Calculated properties

With optPBE-vdW, we obtain for Ba2Cu3O5 (Cmmm) (remark: doubtful: it includes the strain energy of another functional's geometry) a formation energy of -1.62 eV/atom.